Simulation summary

reaction Cu(P(CH3)3)(acac)* → Cu(acac)* + P(CH3)3* on Al-terminated θ-CuAl2(001), acac: acetylacetonate; r2SCAN+rVV10//rev-vdW-DF2 (remark: the same calculation in rev-vdW-DF2 missed its lab check; a bond is so stretched that an adsorbate may be little more than its pieces; the barrier may be far too high, as the path may not begin at the reactant's lowest pose); activation energy from the adsorbed reactant 0.85 eV
aqueous ligand substitution [Ge(C$_6$H$_4$O$_2$)(OH)$_2$(H$_2$O)] + C$_6$H$_6$O$_2$ → [Ge(C$_6$H$_4$O$_2$)$_2$(H$_2$O)$_2$] + H$_2$O, ligand, in any protonation state: catecholate; r2SCAN-D4/SMD//B3LYP-D4 with 12 explicit outer waters (remark: not checked against measurements, and ωB97M-V/SMD's mean absolute error on binding constants is 1.8 log units); decadic logarithm of K$_{eq}$ at 25 °C 6.8
amorphous InGaZnO_x (In/Ga/Zn molar ratio 2/1/3), In atom (bonded to 5 O and 1 H; to 6 O without the defect; 2.11 Å from the defect) at an O vacancy holding one H (charge -1; as H on metal; the missing O was bonded to 2 In and 1 Zn; nearest metals Zn at 1.8 Å, In at 2.1 Å, In at 2.3 Å, In at 3.3 Å and In at 3.4 Å); r2SCAN meta-GGA (remark: such values missed their lab check, which had only other elements; a learned potential made the glass; metals trap two of the electrons, and in HSE06 such forms are almost never as stable as charge +1; includes a lasting rearrangement of the glass); C_Q (e²qQ/h) of ¹¹⁵In 282 MHz; electric field gradient asymmetry parameter 0.78
amorphous InGaZnO_x (In/Ga/Zn molar ratio 1/3/6), O atom (bonded to 1 Ga and 2 Zn; 2.64 Å from the defect) at an O vacancy (charge 0; the missing O was bonded to 2 Ga and 1 Zn; nearest metals Ga at 1.3 Å, Ga at 1.3 Å, Zn at 3.0 Å, Zn at 3.0 Å and Zn at 3.5 Å); r2SCAN meta-GGA (remark: such values missed their lab check; a learned potential made the glass; includes a lasting rearrangement of the glass); C_Q(¹⁷O) 4.32 MHz; electric field gradient asymmetry parameter 0.57
low quartz (SiO$_2$), complex formed by a B dopant on a Si site and a P dopant on a Si site, in its lowest form at each charge; HSE06 hybrid DFT (remark: not checked against measurements); hydrostatic strain-induced shift in formation energy for charge state q = 0 at ΔV/V = -1.5% -47 meV; hydrostatic strain-induced shift in formation energy for charge state q = 0 at ΔV/V = +1.5% 45 meV; formation enthalpy change of the defect in charge state 0 with -2% equibiaxial strain in the (001) plane -129 meV; formation enthalpy change of the defect in charge state 0 with +2% equibiaxial strain in the (001) plane 104 meV; change in defect formation energy at -1% strain under uniaxial stress along [100] for charge state 0, most favorable orientation -39 meV; change in defect formation energy at +1% strain under uniaxial stress along [100] for charge state 0, most favorable orientation 10 meV
hydrogenated amorphous SiCN with 39 atomic percent hydrogen (simulated as Si$_{36}$N$_{22}$C$_{28}$H$_{54}$), reaction Si-N + CH3OH → Si-OCH3 + H-N of one molecule with one Si-N bond, lowest found in a search over such bonds; PBE0-D3(BJ) on r2SCAN+rVV10 geometries (remark: barely checked against measurements; the glass is a bond-switching model; probably about 0.2 eV too low, to judge by coupled cluster on molecules; the attacked bond doesn't fully break); TS energy (relative to the isolated molecule and bare glass) 0.38 eV
an O vacancy in amorphous Ga-Zn oxide (Ga:Zn = 1:5), 150-atom sample no. 5; HSE06 (relaxed in HSE06) + transition-state theory with r2SCAN prefactors (remark: a learned potential made the glass; not checked against measurements); log10 of the defect diffusion coefficient in cm²/s for charge state +2 at 100 °C -21.4; log10 of the defect diffusion coefficient in cm²/s for charge state +2 at 200 °C -17.2; log10 of the defect diffusion coefficient in cm²/s for charge state +2 at 300 °C -14.4; log10 of the defect diffusion coefficient in cm²/s for charge state +2 at 400 °C -12.5
InP (space group F$\bar{4}$3m), magnesium replacing indium at the intrinsic stacking fault on the (111) plane, charge -1, relative to its site in the bulk on the polar fault's lower-energy side; PBEsol on rescaled r2SCAN geometries (VASP) (remark: not checked against measurements; uncertain by about 0.005 eV from the potential step across the fault); segregation energy in a hexagonally stacked layer 0.4 Å from the fault centre towards the cation face 0.011 eV; site energy at 3.0 Å from the fault center toward the anion face (hexagonal stacking) -0.002 eV
bare Co(0001) slab, reaction [C4H9S]* + MoO2Cl2 → Cl* + [C4H9S]MoO2Cl at a full inhibitor layer of butanethiol (bound by BuSH → C4H9S* + ½ H2; 6.1 per nm²), 1.47 nm² cell, gas at 10 Pa; transition-state theory on r2SCAN+rVV10 (remark: not checked against measurements; the separated products may be too high; with estimated vibrations); −k$_B$ d ln k$_{des}$/d(1/T) of the gaseous product at 400 °C 0.76 eV; lg(A/s⁻¹), desorption of the gaseous product, T = 400 °C 18.8; lg(k$_{des}$/s⁻¹) for gaseous product desorption, T = 400 °C 13.1
the gas-phase reaction Zr(NMe2)3(OEt) → Zr(NMe2)3 + OEt; a collision-limit estimate on ωB97M-V//PBE0-D3(BJ) (remark: not checked against measurements); log10(k∞,max/s⁻¹) at 200 °C -34.3; log10(k∞,max/s⁻¹) at 300 °C -24.9; log10(k∞,max/s⁻¹) at 400 °C -18.4
interstitial F at the coincidence interface of Al-terminated θ-CuAl2(001) with two sheets of graphene, one solute atom per 1.08 nm², matched at 3:20 surface cells, rotated by 15°, graphene strained by 3.5% and -0.4%; r2SCAN+rVV10 (remark: not checked against measurements; an idealized interface, with no sites tried inside the graphene); minimum segregation energy over all sites, referenced to an interstitial site in bulk CuAl$_2$ (negative = attractive) -1.35 eV
gas-phase addition TS for MoO$_2$I$_2$ + SiH$_4$ → MoH(O)(SiH$_3$O)I$_2$, singlet path; ωB97X-D3(BJ); magnitude of the imaginary wavenumber 356 cm-1; Mo–Si bond length (additional bond between the reactants) 2.81 Å; Mo-Si Mayer bond order (extra bond between the reactants) 0.27; sum of Hirshfeld charges on the atoms of the first reactant -0.07 e
Rh(111) (clean surface), Mg atom (in C5H5Mg; bonded to 5 C, and to 3 Rh of the surface) of reacted MgCp2 (split into C5H5Mg (on Rh) and C5H5 (on Rh)), coverage 1.01 per nm²; r2SCAN on r2SCAN+rVV10 geometries (remark: other products may be lower); ground-state QTAIM charge of Mg 1.55 e; Bader charge on Mg in the core-hole state, including the charge of the hole 1.46 e; change in adsorbate Bader electron population from the ground state to the core-hole state (overestimates electron transfer) 1.04
parallel-plate capacitor of wurtzite-type GaN(0001) with both W(110) plates grounded, 8 cation planes thick, bcc W strained to fit the film, single domain; PBEsol with a finer k-mesh on r2SCAN+rVV10 geometries (remark: the same calculation in HSE06 missed its lab check; an interface reacted; a band edge is near the Fermi level in r2SCAN+rVV10, so carriers may spill into the film; in GaN, electron barriers came out too high and hole barriers too low); φ$_{Bn}$ at the interface where P points from the electrode into the film 0.05 eV; electron barrier height for polarization directed toward the interface 1.05 eV; Φ$_p$ (P pointing away from the interface) 1.84 eV; hole Schottky barrier height with polarization pointing toward the interface 0.85 eV
amorphous In-Zn-O with In:Zn = 2:1, In atom (neighbours O at 2.11, 2.14 and 2.19 Å; H at 1.91 Å; nearest metal Zn at 3.06 Å; 1.91 Å from the defect) with the most spin in its sphere at an O vacancy holding one H (charge 0; as H on metal; the missing O was bonded to 3 In; nearest metals In at 2.0 Å, In at 2.0 Å, In at 2.7 Å, In at 3.4 Å and In at 3.5 Å); HSE06 on r2SCAN geometries (remark: not checked against measurements; a learned potential made the glass; it may ionize in a larger cell; this method's Ga and In couplings were 30 to 70% too small in two measured radicals; the isotropic part lacks core polarization; this form is never the stable one in HSE06); ¹¹⁵In hyperfine tensor average (A$_{xx}$ + A$_{yy}$ + A$_{zz}$)/3 2604 MHz; smallest-magnitude eigenvalue of the In-115 hyperfine matrix 2513 MHz; ¹¹⁵In HFCC (intermediate-magnitude principal component) 2515 MHz; principal value of A(¹¹⁵In) with the largest magnitude 2782 MHz
gaseous Zn(OEt)2⁻, doublet, anion of: diethoxozinc; ωB97X-D3(BJ); zero-point energy E$_{ZP}$ 3.753 eV